First-principles data

With r²SCAN+rVV10 shifted to the HSE06 gap, we obtain for orthorhombic MgLiK$_{2}$Cl$_{5}$ (space group Cmc2$_{1}$) a lowest photon energy with direct absorption coefficient α$_{dir}$ ≥ 1 μm⁻¹ of 6.59 eV, a calculated onset–gap separation (E$_{onset}$ − E$_{gap}$) of 0.28 eV, a lowest photon energy with direct absorption coefficient α$_{dir}$ ≥ 10 μm⁻¹ of 7.62 eV, a direct contribution to the absorption coefficient at 589 nm of 0.00 per μm and an ideal solar cell efficiency η (thickness L = 0.5 μm, direct absorption) of 0.0 %.
Calculations on tetragonal GaHg$_{2}$CuSe$_{4}$ (space group I$\bar{4}$2m) with r²SCAN+rVV10 yield a number of electrons in occupied 4p states per Ga atom of 1.7, a number of electrons in occupied 4p states per Se atom of 4.8 and a centroid of the occupied Se 4p PDOS (E$_{F}$ = 0) of -3.28 eV.
Calculations on monoclinic UMgI$_{6}$ (space group C2/c) with r²SCAN+rVV10 yield a cell volume per atom of 41 A^3/atom.
Calculations on hexagonal Sc$_{4}$SiC$_{2}$Bi (space group P$\bar{6}$m2) with r²SCAN yield a ħω_p (intraband, unscreened) of 4.69 eV, a minimum unscreened plasma energy over polarizations of 1.21 eV, a lowest plasmon frequency of 14.07 eV, a solar absorptance of an opaque sample of 47 %, a VLT (10 nm film) of 32 % and a width of the energy range where the principal components of Re ε differ in sign of 0.52 eV.
With r²SCAN+rVV10 shifted to the HSE06 gap, we obtain for orthorhombic HgYTlS$_{3}$ (space group Cmcm) a refractive index for 589 nm light polarised parallel to the a-axis of 2.74, a refractive index along the b axis at 589 nm of 2.90 and a n$_{c}$(589 nm) of 3.05.
With r²SCAN, we obtain for VMoRh3 (space group C2/c) a width of the energy range where the principal components of Re ε differ in sign of 0.00 eV and an average imaginary part of the interband relative permittivity (800–2500 nm) of 53.
Calculations on orthorhombic NaNi$_{4}$P$_{3}$O$_{12}$ (space group Pnnm) with r²SCAN+U yield a magnetic moment per atom of 0.2 μB/atom.
With r²SCAN, we obtain for tetragonal Rh$_{2}$Zr$_{2}$La (space group I4/mmm) a plasma frequency of 3.45 eV, a root-mean-square Fermi velocity of 3.97 ×10⁵ m/s, a product of resistivity and mean free path of 17.2 ×10⁻¹⁶ Ω m², a minimum plasma frequency of 2.75 eV, a plasma frequency along the direction where it is highest of 3.75 eV and a ρλ along the most favorable axis of 14.9 ×10⁻¹⁶ Ω m².